{"compound": "interstitial H near the interface of amorphous SiO2 on amorphous InGaZnO4", "system": "6.0 Å into the amorphous SiO2 from interface 2, bonded to 1 O at charge +1, bonded to 1 Si at charge -1", "method": "HSE06", "remark": "one site in one model; one charge is only metastable; its depth differs with its charge; this method missed its lab check", "transition level above valence band of amorphous InGaZnO4 (+1/0) [eV]": 6.20, "transition level below conduction band of amorphous InGaZnO4 (+1/0) [eV]": -3.58, "transition level above valence band of amorphous SiO2 (+1/0) [eV]": 6.96, "transition level below conduction band of amorphous SiO2 (+1/0) [eV]": 0.51, "transition level above valence band of amorphous InGaZnO4 (+1/-1) [eV]": 4.65, "transition level below conduction band of amorphous InGaZnO4 (+1/-1) [eV]": -2.03}